Computed values

Q: What does HSE03 give for monoclinic In3AlGaN2As3 [Cm, monoclinic] (remark: doubtful: it includes the strain energy of another functional's geometry)?
A: The energy of mixing from In3Al2N2As3 and In3Ga2N2As3 in the Cm structure is -15.75 meV/atom.